First-principles data

## tetragonal TiRh₂Ni [P4/mmm]
hybrid DFT (HSE06) results
bulk modulus K: 245 GPa

## ZrTiPd [P4/mmm]
hybrid DFT (HSE06) results
bulk modulus K: 140 GPa

## SrGa2P2 [R-3m]
PET-OMat-S (machine-learned potential) results
bulk modulus K: 61 GPa

## rhombohedral CoPt₂Al₄ [R3̄m]
DFT (PBEsol) results
bulk modulus K: 171 GPa

## hexagonal Ni₆Ge₂Si [P6̄]
DFT (PBEsol) results
bulk modulus K: 200 GPa

## rhombohedral ZnCN₂ (zinc cyanamide) [R3̄m]
DFT (PBEsol) results
bulk modulus K: 124 GPa

## tetragonal InScAl₂Sb₄ [I4̄]
PET-OMat-S (machine-learned potential) results
bulk modulus K: 43 GPa

## tetragonal V₂Co₃Al [P4/mmm]
hybrid DFT (HSE06) results
bulk modulus K: 163 GPa

## rhombohedral Li₃WO₃F₃ [R3]
DFT (PBEsol) results
bulk modulus K: 64 GPa

## cubic Ni₂SnO₄ [Fd3̄m]
DFT (PBEsol) results
remark: not the ground state
bulk modulus K: 185 GPa

## tetragonal BaCaSr₄In₂O₂ [I4/mmm]
DFT (PBEsol) results
bulk modulus K: 42 GPa

## orthorhombic Zr₄CN₃ [Pmmm]
DFT (PBEsol) results
bulk modulus K: 261 GPa

## Hf3MoIr2 [Cmmm]
hybrid DFT (HSE06) results
bulk modulus K: 210 GPa

## cubic Hf₃In [Pm3̄n]
DFT (PBEsol) results
bulk modulus K: 116 GPa

## cubic In₃BN₄ [P4̄3m]
MACE-MPA-0 (machine-learned potential) results
bulk modulus K: 163 GPa

## rhombohedral Ge₅HfN₈ [R3̄m]
PET-MAD-S 1.6 (machine-learned potential) results
bulk modulus K: 227 GPa